GGA-PBEsol gives Ga2Al2SbAs3 [Fmm2, #42] (applied [001]–[010] shear of +1.8%) a mean nearest-neighbour (NN) spacing of 2.482 Å, a minimum first-shell coordination distance d_min of Al of 2.458 Å and a longest Al–neighbour distance in the first coordination sphere of 2.624 Å.

PBE0@PBE gives Mg3N2O8 [P21/c] (-2% uniaxial strain along [001]) a calculated smallest direct gap of 8.046 eV.